| formula | space group | case | theory | remark | surface energy [J/m2] |
|---|---|---|---|---|---|
| (11-20)-oriented LaYCu<sub>2</sub>O<sub>4</sub> surface | P-3m1 | 5.5 Å thick film | MACE-MPA-0 (machine-learned potential) | - | 0.89 |
| (100)-oriented MgLaRhGe<sub>2</sub> surface | I-4m2 | 10.4 Å thick film | HSEsol | doubtful: it includes the strain energy of another functional's geometry | 1.51 |
| (101)-oriented Cs<sub>2</sub>TeI<sub>4</sub> surface | I4/mmm | 19.3 Å thick film | WC | doubtful: it includes the strain energy of another functional's geometry | 0.07 |
| (11-20)-oriented Ti<sub>4</sub>RuAlN<sub>2</sub> surface | P-6m2 | 7.3 Å thick film | HSE06 | doubtful: it includes the strain energy of another functional's geometry | 2.45 |